Crystal & Symmetry & Case & Theory & Remark & Result \\
\hline
Zn-Al compound Zn$_{7}$Al & P$\bar{6}$m2, #187 & point defect In$_{\mathrm{Zn}}$ (site 3 of 3), 1 in 21 & r2SCAN & - & average DOS within approximately ±0.4 eV of the Fermi level 0.244 states/eV per atom \\
MgHOF & Pnma, #62 & point defect Cl$_{\mathrm{O}}$, 1 in 8 & SCAN & doubtful: it includes the strain energy of another functional's geometry & substitution energy E$_{sub}$ 7.07 eV \\
Li-Mn-Pt-Sn compound LiMn$_{3}$Pt$_{4}$Sn$_{4}$ & P$\bar{4}$3m, #215 & - & HSE12s & - & average volume per atom 20.4 Å^3/atom \\
SrBi$_{2}$HfS$_{4}$O$_{2}$ & P1, #1 & - & r2SCAN & - & orientationally averaged effective hole mass (harmonic average) 0.993 m₀ \\
indium gallium selenide In$_{3}$Ga$_{5}$Se$_{8}$ & P3m1, #156 & point defect Pb$_{\mathrm{Ga}}$ (site 4 of 5), 1 in 15 & DD-PBE0 & - & calculated highest occupied to lowest unoccupied eigenvalue gap 0.281 eV; largest local spin magnetic moment μ$_{spin}$ 0.116 μB \\
Nb-Rh-Ni compound NbRhNi$_{4}$ & F$\bar{4}$3m, #216 & point defect Rh$_{\mathrm{Nb}}$ (q = 0), 24-atom cell & r2SCAN & - & average displacement of first-nearest-neighbor atoms away from the defect site -0.004 Å; maximum host-atom displacement Δr$_{max}$ 0.005 Å \\
nickel palladium silicide NiPdSi$_{2}$ & P4mm, #99 & - & AM05 & - & calculated VBM–CBM gap 0.00 eV \\
La-Sc compound La$_{2}$Sc$_{3}$ & R$\bar{3}$m, #166 & - & PET-OMat-S (machine-learned potential) & without LO-TO splitting & maximum zone-center phonon frequency (no LO-TO splitting) 185 1/cm \\
BaSr3S4 & P4/mmm & (110) surface, 6.1 Å film & PBEsol+D3(BJ) & - & ionisation energy 4.00 eV \\
(11$\bar{2}$0) TlCdSbCl$_{6}$ surface & P312, #149 & 3.4 Å film & HSE06 & - & ionisation energy 7.20 eV \\
BaSrTaNbO6 & F-43m & - & mBEEF & - & E$_{form}$ -3.07 eV per atom \\
Ba$_{2}$SiGeN$_{4}$ & I$\bar{4}$, #82 & - & LAK & - & average volume per atom 15.5 Å^3/atom \\
Fe-Pt-Cu compound FePtCu$_{2}$ & I$\bar{4}$m2, #119 & (100) slab, 3.7 Å film & HSE06 & - & workfunction 4.45 eV \\
SnAl2O4 & Ama2 & neutral Cu interstitial, 42-atom cell, from the pure elements & SevenNet-l3i5 (machine-learned potential) & - & E$_{form}$ 1.99 eV \\
titanium molybdenum germanide TiMoGe & Pnma, #62 & - & mBEEF & - & average DOS within approximately ±0.4 eV of the Fermi level 0.507 states/eV per atom \\
Sr-Ag compound Sr$_{8}$Ag & I4/mmm, #139 & (101) slab, 8.4 Å film & r2SCAN+rVV10+SOC & doubtful: it includes the strain energy of another functional's geometry & E$_{surf}$ 0.38 J/m2 \\